Simulation summary

Within r²SCAN+U+rVV10, Rb6MnCl8 (Fm-3m) is found to have a mean Bader charge (Rb) of 0.86 e, a mean Bader charge (Mn) of 1.47 e and a mean Bader charge (Cl) of -0.83 e.
Within r²SCAN+U, Sr3TiTaO7 (Imm2) is found to have a mean Bader charge (Sr) of 1.60 e, a mean Bader charge (Ti) of 2.17 e, a mean Bader charge (Ta) of 2.84 e and a mean Bader charge (O) of -1.40 e.
hexagonal Bi₂In₆Pd (P-62m) was studied in r²SCAN+rVV10, where its mean Bader charge (Pd) equals -0.88 e, its mean Bader charge (In) equals 0.26 e and its mean Bader charge (Bi) equals -0.35 e.
Within r2SCAN, Mg2CuIn8 (P4/mmm) is found to have a mean Bader charge (Mg) of 1.44 e, a mean Bader charge (Cu) of -0.35 e and a mean Bader charge (In) of -0.32 e.